Calculated properties

Crystal	Space group	Method	Result
CaIrP	No. 26	r²SCAN	average Bader volume of Ca 13.1 Å^3; average Bader volume of Ir 25.1 Å^3; average Bader volume of P 19.9 Å^3
BiGaGeO5	No. 15	r²SCAN	average Bader volume of Bi 17.4 Å^3; average Bader volume of Ga 7.0 Å^3; average Bader volume of Ge 7.7 Å^3; average Bader volume of O 13.1 Å^3
AgSb6Te10	No. 166	r2SCAN+rVV10	average Bader volume of Ag 20.1 Å^3; average Bader volume of Sb 25.4 Å^3; average Bader volume of Te 36.5 Å^3
ScZrTiAl	No. 129	r²SCAN	average Bader volume of Sc 14.5 Å^3; average Bader volume of Zr 23.9 Å^3; average Bader volume of Ti 14.8 Å^3; average Bader volume of Al 25.5 Å^3
MgPtAu2	No. 119	r²SCAN	average Bader volume of Mg 5.4 Å^3; average Bader volume of Pt 20.9 Å^3; average Bader volume of Au 20.0 Å^3
YNiCu	Pmma	r²SCAN	average Bader volume of Y 15.4 Å^3; average Bader volume of Ni 18.3 Å^3; average Bader volume of Cu 19.3 Å^3
ScMn3P2	No. 12	r²SCAN	average Bader volume of Sc 10.9 Å^3; average Bader volume of Mn 11.6 Å^3; average Bader volume of P 18.3 Å^3
Cs6OsP4	No. 186	r2SCAN+rVV10	average Bader volume of Cs 42.1 Å^3; average Bader volume of Os 21.1 Å^3; average Bader volume of P 36.9 Å^3
Li5CoF8	No. 65	r2SCAN+U	average Bader volume of Li 2.9 Å^3; average Bader volume of Co 6.8 Å^3; average Bader volume of F 13.9 Å^3
K2AgTaS4	No. 70	r2SCAN+rVV10	average Bader volume of K 22.2 Å^3; average Bader volume of Ag 22.2 Å^3; average Bader volume of Ta 14.1 Å^3; average Bader volume of S 33.8 Å^3
Ca2RhAgC	No. 123	r²SCAN	average Bader volume of Ca 13.9 Å^3; average Bader volume of Rh 25.9 Å^3; average Bader volume of Ag 32.7 Å^3; average Bader volume of C 14.4 Å^3
C12H4CoS12	No. 2	r2SCAN+rVV10	average Bader volume of Co 11.1 Å^3; average Bader volume of C 10.4 Å^3; average Bader volume of H 5.9 Å^3; average Bader volume of S 22.7 Å^3
Hf15SiO32	P1	r²SCAN	average Bader volume of Hf 9.9 Å^3; average Bader volume of Si 3.0 Å^3; average Bader volume of O 12.4 Å^3
KRhPaS3	No. 63	r²SCAN	average Bader volume of K 20.7 Å^3; average Bader volume of Rh 18.4 Å^3; average Bader volume of Pa 18.4 Å^3; average Bader volume of S 27.1 Å^3
BiMgTaO5	P21/c	r²SCAN	average Bader volume of Bi 20.8 Å^3; average Bader volume of Mg 4.8 Å^3; average Bader volume of Ta 11.9 Å^3; average Bader volume of O 16.6 Å^3
Sr3PdGa3	No. 12	r²SCAN	average Bader volume of Sr 22.1 Å^3; average Bader volume of Pd 28.3 Å^3; average Bader volume of Ga 32.8 Å^3
MgCuP	P-62m	r²SCAN	average Bader volume of Mg 5.6 Å^3; average Bader volume of Cu 13.7 Å^3; average Bader volume of P 24.4 Å^3
RbLiCaBr4	No. 11	r2SCAN+rVV10	average Bader volume of Rb 29.5 Å^3; average Bader volume of Li 3.5 Å^3; average Bader volume of Ca 14.5 Å^3; average Bader volume of Br 41.1 Å^3
C8H16LiNO	No. 2	r2SCAN+rVV10	average Bader volume of Li 3.3 Å^3; average Bader volume of C 10.0 Å^3; average Bader volume of O 13.1 Å^3; average Bader volume of N 10.1 Å^3; average Bader volume of H 7.1 Å^3
Cu2WSe4	I-42m	r2SCAN+rVV10	average Bader volume of Cu 14.1 Å^3; average Bader volume of W 15.8 Å^3; average Bader volume of Se 30.1 Å^3
CoRh2Ga8	No. 12	r²SCAN	average Bader volume of Co 13.5 Å^3; average Bader volume of Rh 18.1 Å^3; average Bader volume of Ga 14.5 Å^3
TiVAs	No. 62	r²SCAN	average Bader volume of Ti 11.0 Å^3; average Bader volume of V 12.2 Å^3; average Bader volume of As 20.9 Å^3
Ba8Pt4Ag	No. 8	r²SCAN	average Bader volume of Ba 41.0 Å^3; average Bader volume of Pt 46.1 Å^3; average Bader volume of Ag 63.9 Å^3
Cs3Rh2F9	P63/mmc	r²SCAN	average Bader volume of Cs 35.1 Å^3; average Bader volume of Rh 11.9 Å^3; average Bader volume of F 15.6 Å^3